Simulation summary

We ran transition-state theory on r2SCAN+rVV10 on a single Cu adatom on one pseudomorphic layer of Ag grown on Mo(110) (remark: not checked against measurements; the clean slab's structure differs between functionals; the added element's arrangement is assumed; the prefactor is assumed, and may be tenfold off) and found that its rate per path of exchange with a surface atom (25 °C) is 0.0081 s⁻¹, its rate per path of exchange with a surface atom (100 °C) is 6.5 s⁻¹, its rate per path of exchange with a surface atom (250 °C) is 13000 s⁻¹ and its rate per path of exchange with a surface atom (400 °C) is 910000 s⁻¹. We ran r2SCAN on an O atom (neighbours Ga at 1.86 Å (which has 4 O), In at 2.15 Å (5 O), In at 2.30 Å (5 O), In at 2.30 Å (4 O); 3.57 Å from the defect) at an O vacancy holding one H (charge 0; as H on metal; the missing O was bonded to 1 In, 1 Ga and 1 Zn; nearest metals Zn at 1.7 Å, Ga at 1.9 Å, In at 2.8 Å, Ga at 3.2 Å and Zn at 3.7 Å) in underdense amorphous InGaZnO4 of density 4.75 g/cm³ (remark: not checked against measurements; a learned potential made the glass; it may ionize in a larger cell; this form is never the stable one in HSE06) and found that its isotropic ¹⁷O hyperfine coupling is -75.5 MHz, its principal ¹⁷O hyperfine value (smallest in size) is -67.9 MHz, its principal ¹⁷O hyperfine value (middle in size) is -68.5 MHz and its principal ¹⁷O hyperfine value (largest in size) is -90.1 MHz. When the fcc Ir(111)/TaN(111)/fcc Ir(111) junction with 11 atomic layers of Ta-terminated rock-salt TaN (listed from the bottom up, matched at 4:3:4 surface cells, strained by up to 0.7%, each crystal's close-packed rows turned from the last one's by 30° then 30°, the two leads twinned) is calculated with r2SCAN (remark: this method missed its lab check; an idealized interface), the work of adhesion (between the TaN and the upper Ir) is 6.16 J/m². We ran PBE0-D3(BJ)//ωB97X-D3(BJ) on an intermediate complex in the gas-phase oxidative addition reaction of Ni(CO)3 with SiH4 yielding NiH(SiH3)(CO)3 (singlet, with both the old and the new bonds) (remark: not checked against measurements) and found that its enthalpy at 298 K relative to the separated reactants is -34.4 kJ/mol. When the band of the Si-H stretch of SiH2 bonded to two Si (the lower in wavenumber of 2 such; one mode per cell) at the reacting site before the step H* + H* → H2(g) (with both atoms from the first of two neighbouring top atoms that aren't dimerised (SiH-H and GeH-H); each site atom also has an outer H) on hydrogen-covered 2×1 silicon (001) surface (2.4 nm² cell) is calculated with rev-vdW-DF2, the harmonic wavenumber is 2091 cm-1. When monoclinic ZrO2, space group P21/c, doped with gallium (12.5% of cation sites) and containing 3.12% compensating oxygen vacancies (clamped to the polar phase's (001) plane at 0% biaxial strain, in its own lowest orientation, one quasi-random Zr28Ga4O62 cell) is calculated with PBEsol (remark: not checked against measurements), the calculated band gap (counting any defect levels) is 3.62 eV. We ran PBEsol on Al_Si in the TaN(001)/a-SiO2/TaN(001) stack with 4.0 excess O per nm² (2.4 Å from the electrode's outer plane at interface 1, at a site bonded to 4 O, 8.0×10¹³ per cm²) (remark: one site in one model; the defect moves or rebonds away from this site; includes another atom's leaving its site; not checked against measurements) and found that its formation energy at the electrode's Fermi level (against fcc Al and Si) is -0.95 eV. When a C atom (bonded to 2 H and 2 C; one of 2 alike) of intact adsorbed trimethyl(pyrrolidino)silane on dried non-crystalline SiO2 with strained, surface-exposed Si and free OH at an areal density of 1.4 nm⁻² (coverage 0.69 per nm²) is calculated with r2SCAN ΔSCF on r2SCAN+rVV10 geometries (remark: not checked against measurements; one small patch, and a learned potential made the glass; the surface is metastable, as it has a lower form), the core-level C 1s binding-energy shift (relative to C bonded to 2 H and 2 C in gaseous SiMe3(NC4H8)) is 0.32 eV, the initial-state part of the C 1s shift (relative to C bonded to 2 H and 2 C in gaseous SiMe3(NC4H8)) is 1.06 eV and the final-state (screening) part of the C 1s shift (relative to C bonded to 2 H and 2 C in gaseous SiMe3(NC4H8)) is -0.74 eV. When As(OH)2(OAs(OH)2) + H2O → 2 As(OH)3 in water (undissociated molecules at 1 mol/L in pure water, no explicit solvent) is calculated with DLPNO-CCSD(T)/CBS//B3LYP-D4 plus ωB97M-V/SMD solvation (remark: checked against only a few measurements), the Gibbs energy of reaction at 25 °C is -10.4 kJ/mol. We ran LAK on r2SCAN geometries on GaN:Ge (P63mc, [Ge] = 2.7×10²¹ cm⁻³, 6.25% of N sites) (periodic array of neutral dopants, at the undoped r2SCAN lattice, no spin-orbit coupling) (remark: not checked against measurements; the valence band edge is ill-defined) and found that its calculated mean energy of the lowest minority-spin Ge p level in the gap (above the valence band edge) is 0.63 eV, its calculated bottom of the lowest minority-spin Ge p level in the gap (above the valence band edge) is -0.18 eV, its calculated top of the lowest minority-spin Ge p level in the gap (above the valence band edge) is 1.12 eV, its filling of the lowest minority-spin Ge p level in the gap is 100 % and its share on Ge of the lowest minority-spin Ge p level in the gap is 31 %. We ran ωB97M-V//ωB97X-D3(BJ) on the gas-phase DEA channel FeH2(CO)2 + e⁻ → FeH2(CO)⁻ + CO (remark: not checked against measurements) and found that its thermochemical threshold energy at 0 K is -0.44 eV. When [In(CH4N2S)(H2O)5]³⁺ in aqueous solution (octahedral, singlet, ligand bound by 1 S; ligand, in any protonation state: thiourea) is calculated with B3LYP-D4/C-PCM with no outer waters, the O-H bond length of the most positive H is 0.974 Å, the zero-point energy is 491.8 kJ/mol and the coordination number of In is 6. We ran transition-state theory on ωB97M-V//r2SCAN+rVV10 on Si2H6 adsorbed on hydrogen-passivated Si0.5Ge0.5(100)-(2×1) surface with a single H on every dimer atom (1.22 nm² cell) (remark: not checked against measurements; one random arrangement of the alloy) and found that its log10 of the rate constant of molecular desorption in s⁻¹ (150 °C) is 10.9, its log10 of the rate constant of molecular desorption in s⁻¹ (250 °C) is 11.8, its log10 of the rate constant of molecular desorption in s⁻¹ (350 °C) is 12.4 and its log10 of the rate constant of molecular desorption in s⁻¹ (450 °C) is 12.8. We ran r2SCAN-D4/SMD//B3LYP-D4 on the wet-etch step in which aqueous F⁻ breaks the Si-C bond of the SiC or SiCO model cluster SiF3-CH2SiH3 (3 further explicit waters, etchant at 1 mol/L, associative path) (remark: this method missed its lab check; no saddle was found, so a constrained structure stands in for it; in ωB97M-V/SMD it lies below a neighboring minimum, so is no barrier from that side) and found that its Gibbs energy of the first transition state relative to the separated reactants (Si-F forms, 25 °C) is 27.8 kJ/mol. When an O atom (neighbours Ga at 1.85 Å (which has 4 O), Ga at 1.87 Å (3 O), Zn at 1.95 Å (4 O); 1.81 Å from the defect) at an O vacancy holding one H (charge -1; as H on metal; the missing O was bonded to 2 Ga and 1 Zn; nearest metals Ga at 1.9 Å, Zn at 1.9 Å, Ga at 2.4 Å, Zn at 3.2 Å and Ga at 3.3 Å) in amorphous Ga-Zn oxide (Ga:Zn = 1:1) is calculated with r2SCAN (remark: such values missed their lab check; a learned potential made the glass; metals trap two of the electrons, and in HSE06 such forms are almost never as stable as charge +1), the quadrupole coupling C_Q of ¹⁷O is 5.25 MHz and the field-gradient asymmetry η is 0.33. We ran r2SCAN+rVV10 on Rh cluster with 6 atoms on Ti(0001) (lowest form found, unreacted with the surface) (remark: this method missed its lab check; a larger cell may hold a lower, longer shape; the slab's magnetism may be an artefact) and found that its binding energy per atom against isolated adatoms (positive if bound) is 0.28 eV, its energy to detach one atom as an isolated adatom is 0.42 eV, its energy per atom relative to the bulk metal is -0.80 eV, its binding energy per atom against free atoms (positive if bound) is 6.59 eV, its energy to split into adsorbed clusters of 4 and 2 atoms is 0.35 eV and its energy to split into adsorbed clusters of 3 and 3 atoms is 0.40 eV.